When trigonal Al2H2Sr (space group P-3m1) (crystal structure from r2SCAN) is calculated with LAK (remark: its Fermi surface is small, so slight doping could change this greatly), the a-axis ρ₀λ figure of merit in the constant-mean-free-path approximation is 167 ×10⁻¹⁶ Ω m², the ρ₀λ product along c (constant mean free path approximation) is 227 ×10⁻¹⁶ Ω m² and the ρ_0λ from the directionally averaged conductivity in the constant-mean-free-path approximation is 184 ×10⁻¹⁶ Ω m². We ran DFT (r2SCAN) on orthorhombic BaNi2Si2 (space group Cmcm) (geometry optimized at the r²SCAN level, axis convention b < a < c) and found that its a-axis ρ₀λ figure of merit in the constant-mean-free-path approximation is 26.8 ×10⁻¹⁶ Ω m², its product of bulk resistivity and electron mean free path for current along b, with constant mean free path is 23.2 ×10⁻¹⁶ Ω m², its ρ₀λ product along c (constant mean free path approximation) is 23.1 ×10⁻¹⁶ Ω m² and its ρ_0λ from the directionally averaged conductivity in the constant-mean-free-path approximation is 24.3 ×10⁻¹⁶ Ω m². We ran hybrid DFT (HSE06) on cubic Bi2K (space group Fd-3m) (crystal structure from r2SCAN) (remark: without dispersion, so weakly bound layers or chains may lie too far apart) and found that its ρ₀λ figure of merit in the constant-mean-free-path approximation is 14.5 ×10⁻¹⁶ Ω m². When B2 ruthenium monoaluminide (space group Pm-3m) (crystal structure from r2SCAN) is calculated with hybrid DFT (HSE06), the ρ₀λ figure of merit in the constant-mean-free-path approximation is 5.80 ×10⁻¹⁶ Ω m². We ran LAK on Heusler Ni2NbGa (space group Fm-3m) (r2SCAN structure) (remark: the lattice has imaginary phonons at 295 K in one or more functionals) and found that its ρ₀λ figure of merit in the constant-mean-free-path approximation is 12.5 ×10⁻¹⁶ Ω m². When hexagonal CuHf5Pb3 (space group P63/mcm) (crystal structure from r2SCAN) is calculated with hybrid DFT (HSE06), the a-axis ρ₀λ figure of merit in the constant-mean-free-path approximation is 36.0 ×10⁻¹⁶ Ω m², the ρ₀λ product along c (constant mean free path approximation) is 10.1 ×10⁻¹⁶ Ω m² and the ρ_0λ from the directionally averaged conductivity in the constant-mean-free-path approximation is 19.4 ×10⁻¹⁶ Ω m². When SrAl2Si2 (space group P-3m1) (r2SCAN structure) is calculated with r2SCAN + spin-orbit coupling, the a-axis ρ₀λ figure of merit in the constant-mean-free-path approximation is 113 ×10⁻¹⁶ Ω m², the ρ₀λ product along c (constant mean free path approximation) is 311 ×10⁻¹⁶ Ω m² and the ρ_0λ from the directionally averaged conductivity in the constant-mean-free-path approximation is 144 ×10⁻¹⁶ Ω m². We ran DFT (PBEsol) on cubic BiPtSe (space group P213) (crystal structure from r2SCAN) and found that its ρ₀λ figure of merit in the constant-mean-free-path approximation is 20.6 ×10⁻¹⁶ Ω m². We ran r2SCAN + spin-orbit coupling on trigonal Cu2LiP2Y (space group P-3m1) (crystal structure from r2SCAN) and found that its a-axis ρ₀λ figure of merit in the constant-mean-free-path approximation is 94.7 ×10⁻¹⁶ Ω m², its ρ₀λ product along c (constant mean free path approximation) is 83.9 ×10⁻¹⁶ Ω m² and its ρ_0λ from the directionally averaged conductivity in the constant-mean-free-path approximation is 90.8 ×10⁻¹⁶ Ω m². When AlCNb2 MAX phase (space group P63/mmc) (crystal structure from r2SCAN) is calculated with r2SCAN + spin-orbit coupling, the a-axis ρ₀λ figure of merit in the constant-mean-free-path approximation is 9.93 ×10⁻¹⁶ Ω m², the ρ₀λ product along c (constant mean free path approximation) is 43.4 ×10⁻¹⁶ Ω m² and the ρ_0λ from the directionally averaged conductivity in the constant-mean-free-path approximation is 13.4 ×10⁻¹⁶ Ω m². When hexagonal BSi2Ti6 (space group P-62m) (crystal structure from r2SCAN) is calculated with hybrid DFT (HSE06), the a-axis ρ₀λ figure of merit in the constant-mean-free-path approximation is 46.9 ×10⁻¹⁶ Ω m², the ρ₀λ product along c (constant mean free path approximation) is 7.90 ×10⁻¹⁶ Ω m² and the ρ_0λ from the directionally averaged conductivity in the constant-mean-free-path approximation is 17.7 ×10⁻¹⁶ Ω m². We ran r2SCAN + spin-orbit coupling on monoclinic Ta2Te3 (space group C2/m) (r2SCAN-relaxed structure, b < c < a) (remark: without dispersion, so weakly bound layers or chains may lie too far apart) and found that its ρ_0λ from the directionally averaged conductivity in the constant-mean-free-path approximation is 61.3 ×10⁻¹⁶ Ω m². We ran DFT (r2SCAN) on MnP-type PdSn (geometry optimized at the r²SCAN level, axis convention b < a < c) and found that its a-axis ρ₀λ figure of merit in the constant-mean-free-path approximation is 15.3 ×10⁻¹⁶ Ω m², its product of bulk resistivity and electron mean free path for current along b, with constant mean free path is 15.5 ×10⁻¹⁶ Ω m², its ρ₀λ product along c (constant mean free path approximation) is 20.5 ×10⁻¹⁶ Ω m² and its ρ_0λ from the directionally averaged conductivity in the constant-mean-free-path approximation is 16.8 ×10⁻¹⁶ Ω m². We ran DFT (PBEsol) on tetragonal Ru2Si2Y (space group I4/mmm) (remark: not checked against measurements) and found that its a-axis ρ₀λ figure of merit in the constant-mean-free-path approximation is 15.3 ×10⁻¹⁶ Ω m², its ρ₀λ product along c (constant mean free path approximation) is 9.13 ×10⁻¹⁶ Ω m² and its orientation-averaged ρ₀λ figure of merit in the constant-mean-free-path approximation is 12.5 ×10⁻¹⁶ Ω m². When FeB-type titanium monosilicide (space group Pnma) is calculated with LAK (remark: not checked against measurements), the a-axis ρ₀λ figure of merit in the constant-mean-free-path approximation is 32.9 ×10⁻¹⁶ Ω m², the product of bulk resistivity and electron mean free path for current along b, with constant mean free path is 29.8 ×10⁻¹⁶ Ω m², the ρ₀λ product along c (constant mean free path approximation) is 32.9 ×10⁻¹⁶ Ω m² and the orientation-averaged ρ₀λ figure of merit in the constant-mean-free-path approximation is 31.8 ×10⁻¹⁶ Ω m². When orthorhombic Rh3Si2Y (space group Imma) (r2SCAN-relaxed structure, c < a < b) is calculated with DFT (r2SCAN), the a-axis ρ₀λ figure of merit in the constant-mean-free-path approximation is 21.2 ×10⁻¹⁶ Ω m², the product of bulk resistivity and electron mean free path for current along b, with constant mean free path is 60.6 ×10⁻¹⁶ Ω m², the ρ₀λ product along c (constant mean free path approximation) is 61.9 ×10⁻¹⁶ Ω m² and the ρ_0λ from the directionally averaged conductivity in the constant-mean-free-path approximation is 37.5 ×10⁻¹⁶ Ω m².